| Crystal | Case | Method | Remark | Product-complex free energy at 25 °C, referenced to the free reactants [kJ mol⁻¹] |
|---|---|---|---|---|
| aqueous cleavage of the Ge-O bond of Ge(OH)3-OSiH3 (a cluster model of SiGe's oxide) by oxalic acid | with 3 extra explicit water molecules and 1 M etchant, via an associative route | r²SCAN-D4/SMD//B3LYP-D4 | this method missed its lab check | 9.0 |